Formula  Space group  Case  Theory  Remark  Result
Ti2Pd2InGa  #187  -  PBEsol  -  DOS near EF (about ±0.4 eV) 0.723 states/eV per atom
Ta5Ti3C8  C222  -  r2SCAN+D3(BJ)-ATM+SOC  -  DOS near EF (about ±0.4 eV) 0.289 states/eV per atom
Ba5SrTiO8  #71  -  HSE06  -  formation energy -2.77 eV atom⁻¹
IrRhNiAl3  #156  Si substituting for Al (next to 3 Ir, 2 Ni and 3 Rh), substitution level 1/18  PBEsol  -  DOS near EF (about ±0.4 eV) 0.511 states/eV per atom
Ni5Pd3B4  #8  -  HSE06  doubtful: it includes the strain energy of another functional's geometry  mixing enthalpy with respect to Pnnm Pd2B and Pnnm Ni2B 83.78 meV per atom
(0 1 0)-oriented LuMoO4Cl surface  #2  d_slab = 11.9 Å  r2SCAN+SOC  -  valence band maximum below the vacuum level 8.31 eV
In2Si2TeS5  -  isolated sheet  HSEsol  -  hole effective mass mh* harmonically averaged over directions 0.540 m0
InCuFe2Se4  #121  Zn substituting for In, substitution level 1/4  r2SCAN+rVV10  doubtful  total spin moment per cell 0.001 μB; highest spin moment of any atom 3.357 μB